{"formula": "AlLiS2", "sg": "P3m1, no. 156", "xc": "r2SCAN", "calculated band gap [eV]": 3.30}
{"formula": "AlPd2Dy5", "sg": "I4/mcm, no. 140", "xc": "r2SCAN", "remark": "4f moments left out", "net spin moment [μB/atom]": 0.09}
{"formula": "AgTl3O2F4", "sg": "P21/m, no. 11", "xc": "HSE06", "calculated E_g^dir [eV]": 1.99}
{"formula": "B2 AlRu(110)", "xc": "RPBE", "RPBE adsorption energy of N [eV]": -0.45, "RPBE adsorption energy of CO [eV]": -1.95, "relative adsorption energy E_ad(N) − E_ad(CO) at the RPBE level [eV]": 1.49}